Calculated properties

* non-crystalline Ga-Zn oxide of metal composition Ga:Zn = 5:1, Ga atom (bonded to 4 O; 2.32 Å from the defect) at an O vacancy with two H 2.7 and 4.2 Å away (charge +2; as one H on metal and a hydroxyl; the missing O was bonded to 3 Ga; the metals nearest to the vacant site are Ga at 2.0 Å, Ga at 2.1 Å, Ga at 2.4 Å, Ga at 2.8 Å and Ga at 3.4 Å): r2SCAN meta-GGA (remark: such values missed their lab check; a learned potential made the glass) quadrupole interaction constant C_Q of the ⁷¹Ga nucleus -14.7 MHz, quadrupole asymmetry parameter η 0.42
* amorphous In-Ga-Zn-O (In:Ga:Zn = 2:3:1), Ga atom (with a share of the trapped electrons; neighbours O at 1.84, 1.92 and 1.93 Å; nearest metal In at 2.75 Å; 1.98 Å from the defect) at an O vacancy (charge 0; the missing O was bonded to 1 In, 1 Ga and 1 Zn; nearest metals In at 1.8 Å, Ga at 2.0 Å, Zn at 2.2 Å, In at 3.3 Å and In at 3.5 Å): LAK on r2SCAN geometries (remark: such values missed their lab check; a learned potential made the glass; includes a lasting rearrangement of the glass; the sign means little, as η is near 1) quadrupole interaction constant C_Q of the ⁷¹Ga nucleus -16.6 MHz, quadrupole asymmetry parameter η 0.90